Crystal  Space group  Functional  Softest optical mode frequency at q = 0 (negative if unstable) [cm⁻¹]
HfZr2SiO8  #25  SevenNet-0 (machine-learned potential)  -255.3